Computed values

low-density a-InGaZnO4 (ρ = 5.53 g/cm³), O atom (bonded to 2 In and 3 Zn; 3.34 Å from the defect) at interstitial H (charge +1; as a hydroxyl; nearest metals Ga at 2.4 Å, Ga at 2.6 Å, Zn at 2.6 Å, Zn at 2.9 Å and Ga at 3.0 Å) by LAK on r2SCAN geometries (remark: such values missed their lab check; a learned potential made the glass) -> quadrupole coupling C_Q of ¹⁷O -1.29 MHz